Calculated properties

F-43m phase of BP with C-for-B substitution at 6.25% of the B positions (doping level 2.7×10²¹ cm⁻³), neutral dopants on a regular lattice, r2SCAN cell of the dopant-free crystal; r2SCAN (remark: the same calculation in HSE06 missed its lab check); change from spin-orbit coupling in the optical effective mass (undoped host with as many electrons in rigid bands) 0.0 %
heavily doped InSb (F-43m) with 6.25% substitution of In by Be ([Be] = 9.0×10²⁰ cm⁻³), r2SCAN+rVV10-optimized lattice of the undoped material, ordered uncharged dopants; r2SCAN (remark: the same calculation in HSE06 missed its lab check); change from spin-orbit coupling in the optical effective mass (undoped host with as many holes in rigid bands) 28 %
SiGe (F-43m) with Zn on 6.25% of the Ge sites (1.5×10²¹ cm⁻³), ordered alloy, periodic array of neutral dopants, at the undoped r2SCAN lattice; r2SCAN (remark: the same calculation in HSE06 missed its lab check); change from spin-orbit coupling in the optical effective mass (undoped host with as many holes in rigid bands) 3 %
ZnSe (F-43m) with Li on 3.12% of the Zn sites (6.9×10²⁰ cm⁻³), periodic array of neutral dopants, at the undoped r2SCAN lattice; r2SCAN (remark: the same calculation in HSE06 missed its lab check); change from spin-orbit coupling in the optical effective mass (undoped host with as many holes in rigid bands) 22 %
P6_3mc InN with a substitutional Ge_In concentration of 8.9×10²⁰ cm⁻³ (2.78% of In sites), neutral dopants on a regular lattice, r2SCAN cell of the dopant-free crystal; r2SCAN (remark: the same calculation in HSE06 missed its lab check); change from spin-orbit coupling in the optical effective mass (undoped host with as many electrons in rigid bands) 0.0 %
heavily doped CdTe (F-43m) with 3.12% substitution of Te by Cl ([Cl] = 4.5×10²⁰ cm⁻³), r2SCAN+rVV10-optimized lattice of the undoped material, ordered uncharged dopants; r2SCAN (remark: the same calculation in HSE06 missed its lab check); change from spin-orbit coupling in the optical effective mass (undoped host with as many electrons in rigid bands) 0.0 %
phosphorus-doped γ-InSe, R3m, with P substituting for 6.25% of the Se atoms (1.1×10²¹ /cm³), bulk layered crystal, periodic array of neutral dopants, site beside 3 In (in its layer's lower half, along z), at the undoped r2SCAN+rVV10 lattice, site symmetry 3m; r²SCAN on r²SCAN+rVV10 geometries (remark: the same calculation in HSE06 missed its lab check; another form is close in energy, and other methods may prefer it); change from spin-orbit coupling in the optical effective mass (undoped host with as many holes in rigid bands) 1 %
α-Ga2O3 (R-3c) with Nb on 6.25% of the Ga sites (2.6×10²¹ cm⁻³), periodic array of neutral dopants, at the undoped r2SCAN lattice; r2SCAN (remark: the same calculation in HSE06 missed its lab check; dopant states pin the Fermi level, so the carrier count is an estimate); change from spin-orbit coupling in the optical effective mass (undoped host with as many electrons in rigid bands) 0.0 %
heavily doped InSb (F-43m) with 1.56% substitution of In by Sn ([Sn] = 2.3×10²⁰ cm⁻³), r2SCAN+rVV10-optimized lattice of the undoped material, ordered uncharged dopants; r2SCAN (remark: the same calculation in HSE06 missed its lab check); change from spin-orbit coupling in the optical effective mass (undoped host with as many electrons in rigid bands) 0.0 %